Calculated properties

dangling bond on a Ga atom back-bonded to two As and one O, near the interface between Al2O3 and In0.5Ga0.5As(001) terminated by cations, 0.5 Å into the In0.5Ga0.5As from interface 1, the upper cation-terminated (001) face of In0.5Ga0.5As against Al2O3, total charge 0, reaction: among the atoms of Ga• + NH3, a step that breaks N-H and forms Ga-H and Al-O | HISS (remark: one path at one site in one model; an end point may not be fully relaxed; the path dips below its end; the products have a lower arrangement; not checked against measurements) | energy change from the isolated neutral dangling bond and gaseous NH3 to the final state 1.17 eV
SiO2 on fully strained Si0.75Ge0.25(110) (a_∥ = a_Si), Si dangling bond (backed by three Si, a centre of the Pb family) near the interface, 0.9 Å into the Si0.75Ge0.25 from interface 1, total charge 0, reaction: Si• + NH3 → Si-NH2 + H | LC-ωPBE (remark: one path at one site in one model; the bonds that change differ from those named; the released atom ends up bonded, not free; the products have a lower arrangement; not checked against measurements) | energy change from the isolated neutral dangling bond and gaseous NH3 to the final state 0.88 eV